Calculated properties

1. PtPd₂Ge₄ (platinum palladium germanide) in R3̄m, (101̄1) slab, 13.5 Å thick layer: hybrid DFT (HSE06) work function Φ 4.7 eV
2. TiMoTe₄ (titanium molybdenum telluride) in P3̄m1, As(Te) center (site 1 of 4), substitution level 1/24: r²SCAN+rVV10 DOS within ~0.4 eV of EF 0.325 states/eV per atom
3. Pt₃Zn₂O₈ (platinum zinc oxide) in C2/m: MACE-MPA-0 (machine-learned potential) formation energy -0.9 eV per atom
4. chalcopyrite CuInS₂ in I4̄2d: DFT (r2SCAN) calculated band gap 0.4 eV [lab value: band gap 1.5 eV (tetragonal, direct)]
5. Pt3Au2Cu4 in C2/m, (100) surface, 16.0 Å film: hybrid DFT (HSE06) (remark: doubtful: it includes the strain energy of another functional's geometry) surface energy 1.6 J/m²
6. Zn6SeTe5 in Pm, neutral Zn vacancy (site 2 of 6), 24-atom cell: hybrid DFT (HSE06) calculated max. energy gap near EF 1.882 eV, calculated E_LUMO − E_HOMO 0.000 eV
7. MgB2F8 in C2/m, sheet, 2 layers: DFT (LDA) electron affinity 2.6 eV
8. IrPtTe₆ (iridium platinum telluride) in R3̄, (112̄0) slab, 13.1 Å thick layer: hybrid DFT (HSE06) calculated band gap 0.0 eV